Simulation summary

## abstraction Ga(C₂H₅)₃(g) + Br(g) → Ga(C₂H₄)(C₂H₅)₂(g) + HBr(g)
ωB97M-V//ωB97X-D3(BJ) results
remark: this method missed its lab check on activation energies; the saddle lies below the separated products
enthalpic barrier at 298 K from infinitely separated reactants along the doublet reaction path: 8.0 kJ/mol

## elemental silicon, bismuth at a substitutional site paired with platinum at a substitutional site, spin-polarized, total moment 0 μB at charge state +1 and 1 μB at charge state 0
HSE06 results
remark: the spin is unsure; such values missed their lab check
Franck–Condon shift d_FC in charge state +1, from the geometry of charge state 0: 0.22 eV
Huang–Rhys factor on the q = +1 potential energy surface, starting from the q = 0 structure: 18
effective vibrational energy ħΩ of the charge +1 state along the +1/0 configuration coordinate: 12 meV
Franck–Condon shift d_FC in charge state 0, from the geometry of charge state +1: 0.19 eV
Huang–Rhys factor on the q = 0 potential energy surface, starting from the q = +1 structure: 16
effective vibrational energy ħΩ of the charge 0 state along the +1/0 configuration coordinate: 12 meV